DFT results

With r2SCAN+rVV10, we obtain for tetragonal TlSe in I4/mcm a volumetric mass density of 8.32 g/cm^3, an energy relative to competing phases of -26 meV/atom and an energy of cohesion of 2.90 eV per atom. In the lab, it shows a density of 8.15 g/cm³ (tetragonal). Calculations on titanium tungsten oxide (TiWO4) in No. 141 with r2SCAN+U yield a volumetric mass density of 8.43 g/cm^3 and an energy relative to competing phases of 127 meV/atom.